{"compound": "a-In₂O₃", "system": "O atom (bonded to 3 In; 3.35 Å from the defect) at interstitial H (charge -1; as H on metal; nearest metals In at 1.8 Å, In at 2.0 Å, In at 3.1 Å, In at 3.2 Å and In at 3.2 Å)", "method": "LAK on r²SCAN geometries", "remark": "such values missed their lab check; a learned potential made the glass; usually not the lowest form at this charge", "¹⁷O C_Q [MHz]": 5.35}
{"compound": "TS3 structure on the aqueous-phase pathway for Si–O scission of Si(OH)₃-OSi(OSiH₃)₃ (a molecular model of SiO₂) by the HF₂⁻ anion", "system": "3 further explicit waters, etchant at 1 mol/L, associative path; at this point: Si-O breaks", "method": "B3LYP-D4/C-PCM", "length of the Si–O bond to the leaving group [angstrom]": 2.191, "imaginary frequency (absolute value) [cm-1]": 108}
{"compound": "substitutional Au on the W site in amorphous Ni₅₅W₄₅", "system": "averaged over sites", "method": "PBEsol on r²SCAN geometries", "remark": "the same calculation in r2SCAN missed its lab check; a learned potential made the glass; only 1 site gave a value; sites were chosen for an easy hop of the host's atom", "vacancy-hop activation energy relative to W self-diffusion (migration barrier difference minus binding energy) [eV]": -0.82}
{"compound": "Tm:ZrO₂ in the antipolar Pbca phase, 18.8 cation% Tm, with compensating V_O on 4.69% of O sites", "system": "unstressed, disorder represented by a single Zr₂₆Tm₆O₆₁ quasirandom cell", "method": "HSE06 on r²SCAN+rVV10 geometries", "remark": "not checked against measurements; the polar phase is strongly distorted; a more distorted form of the stress-free antipolar phase is lower", "total energy difference with respect to the polar Pca2_1 polymorph [meV per formula unit]": 6.2}
{"compound": "wurtzite GaN", "space_group": "P63mc", "system": "As on N's site next to F on N's site, charge +1, spin 1/2, about C1 symmetry, nucleus: N with 4 Ga at 1.92 to 1.96 Å, 3.37 Å from the atom with the most spin, mean of 2 alike", "method": "HSE06", "remark": "this charge is never the stable one", "a_iso(¹⁴N) [MHz]": 19.7, "axial part b of the ¹⁴N hyperfine interaction (A∥ = a_iso + 2b) [MHz]": 3.07, "local spin population from Voronoi analysis [electrons]": 0.065, "integrated s spin density inside the atomic PAW sphere [electrons]": 0.007, "atomic p spin population ρ_p (PAW sphere) [electrons]": 0.040}
{"compound": "amorphous InGaZnO4", "system": "O atom (bonded to 2 In and 1 Zn; 3.84 Å from the defect) at an O vacancy holding one H (charge -1; as H on metal; the missing O was bonded to 2 In and 1 Zn; nearest metals In at 1.8 Å, In at 1.9 Å, Zn at 2.2 Å, Ga at 2.8 Å and Ga at 3.0 Å)", "method": "r2SCAN", "remark": "such values missed their lab check; a learned potential made the glass; the structure isn't a minimum in HSE06; it may ionize in a larger cell; metals trap two of the electrons, and in HSE06 such forms are almost never as stable as charge +1", "¹⁷O C_Q [MHz]": 4.80, "electric field gradient asymmetry parameter": 0.63}
{"compound": "vacant Si site near the interface of Al₂O₃ on 4H-SiC(0001)", "system": "Al₂O₃ on Si-face 4H-SiC(0001), interface 1, 3.3 Å deep in the 4H-SiC, site with 4 C neighbours", "method": "HISS", "remark": "one site in one model; the same calculation in HSE06 missed its lab check", "ε(-1/-2) − E_VBM, 4H-SiC [eV]": 2.72, "ε(-2/-3) − E_VBM, 4H-SiC [eV]": 3.13}
{"compound": "In-Zn-O in the amorphous phase (In:Zn at. ratio 1:2)", "system": "In atom (bonded to 5 O; to 6 O without the defect; 2.47 Å from the defect) at an O vacancy (charge +2; the missing O was bonded to 1 In and 3 Zn; nearest metals Zn at 1.8 Å, In at 2.5 Å, Zn at 2.5 Å, Zn at 2.6 Å and In at 3.3 Å)", "method": "r2SCAN", "remark": "such values missed their lab check, which had only other elements; a learned potential made the glass; includes a lasting rearrangement of the glass", "QCC C_Q for In-115 [MHz]": 80, "electric field gradient asymmetry parameter": 0.59}